DFT results

Q: What does PBEsol on rescaled r²SCAN geometries give for the substitutional Mg-S pair (both on Cu sites) in copper in Fm3̄m (supercell, N_sites = 108) (remark: not checked against measurements; only an order of magnitude, with no vibrational entropy)?
A: The log10 of the equilibrium association constant K = [XY]/([X][Y]) in dilute solution at 100 °C (pair and free-solute concentrations per host atom) is 3.4 and the log10 of the equilibrium association constant K = [XY]/([X][Y]) in dilute solution at 400 °C (pair and free-solute concentrations per host atom) is 2.4.

Q: What does RPBE on rescaled r²SCAN geometries give for the C-O pair (interstitial C and interstitial O) in CuAl2 in I4/mcm (θ phase structure, 96-site supercell) (remark: not checked against measurements; only an order of magnitude, with no vibrational entropy)?
A: The log10 of the equilibrium association constant K = [XY]/([X][Y]) in dilute solution at 100 °C (pair and free-solute concentrations per host atom) is 2.3 and the log10 of the equilibrium association constant K = [XY]/([X][Y]) in dilute solution at 400 °C (pair and free-solute concentrations per host atom) is 1.9.

Q: What does PBEsol on rescaled r²SCAN geometries give for the Ti–Ti solute pair (both atoms on Al lattice sites) in aluminum in Fm3̄m (supercell, N_sites = 108) (remark: not checked against measurements; takes r2SCAN's k-mesh correction, which is too large for this functional; only an order of magnitude, with no vibrational entropy)?
A: The log10 of the equilibrium association constant K = [XY]/([X][Y]) in dilute solution at 100 °C (pair and free-solute concentrations per host atom) is 2.2 and the log10 of the equilibrium association constant K = [XY]/([X][Y]) in dilute solution at 400 °C (pair and free-solute concentrations per host atom) is 1.6.

Task: estimate the r2SCAN result for the complex formed by two interstitial oxygen atoms in ruthenium in P6₃/mmc (supercell, N_sites = 96) (remark: not checked against measurements; the interaction reaches far, so further shells and periodic images may matter; only an order of magnitude, with no vibrational entropy).
Answer: log10 of the equilibrium association constant K = [XY]/([X][Y]) in dilute solution at 100 °C (pair and free-solute concentrations per host atom) 5.9 and log10 of the equilibrium association constant K = [XY]/([X][Y]) in dilute solution at 400 °C (pair and free-solute concentrations per host atom) 3.2

Q: What does RPBE on rescaled r²SCAN geometries give for the H-O pair (interstitial H and O off-centre on a vacant Ir site) in Ir in Fm-3m (108-site supercell) (remark: not checked against measurements; may include binding to the vacancy beside O; only an order of magnitude, with no vibrational entropy)?
A: The log10 of the equilibrium association constant K = [XY]/([X][Y]) in dilute solution at 100 °C (pair and free-solute concentrations per host atom) is 12.2 and the log10 of the equilibrium association constant K = [XY]/([X][Y]) in dilute solution at 400 °C (pair and free-solute concentrations per host atom) is 7.0.

Q: What does RPBE on rescaled r²SCAN geometries give for the defect pair of interstitial oxygen and off-center fluorine substituting for molybdenum in molybdenum in Im3̄m (supercell, N_sites = 108) (remark: not checked against measurements; may include binding to the vacancy beside F; the interaction reaches far, so further shells and periodic images may matter; only an order of magnitude, with no vibrational entropy)?
A: The log10 of the equilibrium association constant K = [XY]/([X][Y]) in dilute solution at 100 °C (pair and free-solute concentrations per host atom) is 32.8 and the log10 of the equilibrium association constant K = [XY]/([X][Y]) in dilute solution at 400 °C (pair and free-solute concentrations per host atom) is 17.9.